First-principles data

r2SCAN+U shifted to the HSE06 gap run on monoclinic NiCu₂F₆ (space group No. 12) finished: refractive index at 589 nm (at 35° from a) = 1.52, refractive index at 589 nm (at 40° from c) = 1.60, refractive index at 589 nm (along b) = 1.63